First-principles data

According to r2SCAN, beryllium aluminum oxide (BeAl2O4) (No. 62) has a lattice thermal conductivity along the a axis at 300 K from the Boltzmann transport equation with r2SCAN of 20.14 W/m-K, a b-axis lattice thermal conductivity at 300 K from the Boltzmann transport equation with r2SCAN of 30.40 W/m-K, a c-axis lattice thermal conductivity at 300 K from the Boltzmann transport equation with r2SCAN of 34.40 W/m-K, a r2SCAN BTE mean free path Λ_50 at 50% thermal conductivity accumulation at 300 K of 45.9 nm, an isotopically pure average lattice thermal conductivity at 300 K (r2SCAN, BTE) of 28.47 W/m-K and a proportion of heat-carrying phonon scattering due to four-phonon interactions in an r2SCAN BTE calculation at 300 K of 3.0 %. In experiments on BeAl2O4 (Pnma), the thermal conductivity is 0.23 W/(cm K) (olivine, single crystal) and the thermal conductivity is 23 W/(m K) (single crystal, undoped). According to r2SCAN, ordered Mg0.5Zn0.5S (No. 115) has a lattice thermal conductivity along the a axis at 300 K from the Boltzmann transport equation with r2SCAN of 18.90 W/m-K, a b-axis lattice thermal conductivity at 300 K from the Boltzmann transport equation with r2SCAN of 18.90 W/m-K, a c-axis lattice thermal conductivity at 300 K from the Boltzmann transport equation with r2SCAN of 15.03 W/m-K, a r2SCAN BTE mean free path Λ_50 at 50% thermal conductivity accumulation at 300 K of 96.3 nm, an isotopically pure average lattice thermal conductivity at 300 K (r2SCAN, BTE) of 18.55 W/m-K and a proportion of heat-carrying phonon scattering due to four-phonon interactions in an r2SCAN BTE calculation at 300 K of 9.7 %. At the r2SCAN level, strontium phosphide (Sr5P8) (No. 12) shows a lattice thermal conductivity along the a axis at 300 K from the Boltzmann transport equation with r2SCAN of 2.42 W/m-K, a b-axis lattice thermal conductivity at 300 K from the Boltzmann transport equation with r2SCAN of 2.54 W/m-K, a c-axis lattice thermal conductivity at 300 K from the Boltzmann transport equation with r2SCAN of 2.82 W/m-K, a r2SCAN BTE mean free path Λ_50 at 50% thermal conductivity accumulation at 300 K of 28.1 nm, an isotopically pure average lattice thermal conductivity at 300 K (r2SCAN, BTE) of 2.61 W/m-K and a proportion of heat-carrying phonon scattering due to four-phonon interactions in an r2SCAN BTE calculation at 300 K of 9.6 %. At the r2SCAN level, ordered Hg0.5Zn0.5S (No. 160) shows a lattice thermal conductivity along the a axis at 300 K from the Boltzmann transport equation with r2SCAN of 1.96 W/m-K, a b-axis lattice thermal conductivity at 300 K from the Boltzmann transport equation with r2SCAN of 1.96 W/m-K, a c-axis lattice thermal conductivity at 300 K from the Boltzmann transport equation with r2SCAN of 1.15 W/m-K, a r2SCAN BTE mean free path Λ_50 at 50% thermal conductivity accumulation at 300 K of 9.2 nm, an isotopically pure average lattice thermal conductivity at 300 K (r2SCAN, BTE) of 1.72 W/m-K and a proportion of heat-carrying phonon scattering due to four-phonon interactions in an r2SCAN BTE calculation at 300 K of 31.1 %. According to r2SCAN, ZnO (F-43m) has a lattice thermal conductivity along the a axis at 300 K from the Boltzmann transport equation with r2SCAN of 53.18 W/m-K, a b-axis lattice thermal conductivity at 300 K from the Boltzmann transport equation with r2SCAN of 53.18 W/m-K, a c-axis lattice thermal conductivity at 300 K from the Boltzmann transport equation with r2SCAN of 53.18 W/m-K, a r2SCAN BTE mean free path Λ_50 at 50% thermal conductivity accumulation at 300 K of 122.6 nm, an isotopically pure average lattice thermal conductivity at 300 K (r2SCAN, BTE) of 59.76 W/m-K and a proportion of heat-carrying phonon scattering due to four-phonon interactions in an r2SCAN BTE calculation at 300 K of 13.5 %. Measurements on ZnO (P63mc) find a thermal conductivity of 54 W/(m K) (single crystal, along c, 300 K). Measurements on ZnO (wurtzite, P63mc) find a thermal conductivity of 60 W/(m K) (in the basal plane). At the r2SCAN+rVV10 level, Ag2MgSiSe4 (No. 82) shows a lattice thermal conductivity along the a axis at 300 K from the Boltzmann transport equation with r2SCAN of 0.46 W/m-K, a b-axis lattice thermal conductivity at 300 K from the Boltzmann transport equation with r2SCAN of 0.46 W/m-K, a c-axis lattice thermal conductivity at 300 K from the Boltzmann transport equation with r2SCAN of 0.42 W/m-K, a r2SCAN BTE mean free path Λ_50 at 50% thermal conductivity accumulation at 300 K of 2.3 nm, an isotopically pure average lattice thermal conductivity at 300 K (r2SCAN, BTE) of 0.45 W/m-K and a proportion of heat-carrying phonon scattering due to four-phonon interactions in an r2SCAN BTE calculation at 300 K of 35.6 %. According to r2SCAN+rVV10, In4Sb2S9 (No. 165) has a lattice thermal conductivity along the a axis at 300 K from the Boltzmann transport equation with r2SCAN of 1.23 W/m-K, a b-axis lattice thermal conductivity at 300 K from the Boltzmann transport equation with r2SCAN of 1.23 W/m-K, a c-axis lattice thermal conductivity at 300 K from the Boltzmann transport equation with r2SCAN of 1.61 W/m-K, a r2SCAN BTE mean free path Λ_50 at 50% thermal conductivity accumulation at 300 K of 15.7 nm, an isotopically pure average lattice thermal conductivity at 300 K (r2SCAN, BTE) of 1.37 W/m-K and a proportion of heat-carrying phonon scattering due to four-phonon interactions in an r2SCAN BTE calculation at 300 K of 9.6 %. At the r2SCAN level, Mg3ZnS4 (I-42m) shows a lattice thermal conductivity along the a axis at 300 K from the Boltzmann transport equation with r2SCAN of 16.63 W/m-K, a b-axis lattice thermal conductivity at 300 K from the Boltzmann transport equation with r2SCAN of 16.63 W/m-K, a c-axis lattice thermal conductivity at 300 K from the Boltzmann transport equation with r2SCAN of 15.20 W/m-K, a r2SCAN BTE mean free path Λ_50 at 50% thermal conductivity accumulation at 300 K of 91.5 nm, an isotopically pure average lattice thermal conductivity at 300 K (r2SCAN, BTE) of 16.95 W/m-K and a proportion of heat-carrying phonon scattering due to four-phonon interactions in an r2SCAN BTE calculation at 300 K of 8.6 %.